Simulation summary

Within r²SCAN+D3(BJ), a free-standing 2D crystal of Sb$_2$Se$_3$ (antimony selenide) is found to have a conduction band minimum below the vacuum level of 4.75 eV.
A free-standing 2D crystal of ZrPtS$_4$ (-0.8% uniaxial strain along the shortest lattice vector) was studied in revPBE, where its conduction band minimum below the vacuum level equals 5.14 eV.
A free-standing 2D crystal of MoTe$_2$ (molybdenum ditelluride) (biaxially strained in plane by +4%) was studied in LDA, where its conduction band minimum below the vacuum level equals 4.41 eV.
A nanosheet of Al4TeSeS2 was studied in r2SCAN (remark: doubtful), where its conduction band minimum below the vacuum level equals 3.85 eV.
A free-standing 2D crystal of SnPbSSe (biaxially strained in plane by +2.25%) was studied in LDA (remark: doubtful), where its conduction band minimum below the vacuum level equals 3.28 eV.
A free-standing 2D crystal of Sb$_2$S$_3$ (antimony trisulfide) (biaxially strained in plane by -0.75%) was studied in optB88-vdW, where its conduction band minimum below the vacuum level equals 4.37 eV.
A free-standing 2D crystal of SnGeBi$_4$Te$_8$ (biaxially strained in plane by +2.4%) was studied in r2SCAN, where its conduction band minimum below the vacuum level equals 4.58 eV.
Within HSE06@PBE, a sheet of SnS is found to have a conduction band minimum below the vacuum level of 2.95 eV.